Simulation summary

- Y₂CSe (space group P6₃/mmc), nitrogen-for-carbon substitution (NC), 1 out of 8: DFT-PBEsol ΔE_sub -2.80 eV
- TiGeSe₆ (space group P-1), zirconium-for-titanium substitution (ZrTi), 1 out of 4: DFT (LDA) (remark: doubtful: it includes the strain energy of another functional's geometry) ΔE_sub -0.53 eV
- WBi₂O₆ (space group P4₂/mnm), fluorine-for-oxygen substitution (FO) (2-fold site), 1 out of 24: DFT-HSE06 (remark: doubtful: it includes the strain energy of another functional's geometry) ΔE_sub -0.22 eV
- CoSn2 (space group I4/mcm), cobalt-site sodium, 1 out of 8: revTPSS (remark: doubtful: it includes the strain energy of another functional's geometry) ΔE_sub 1.75 eV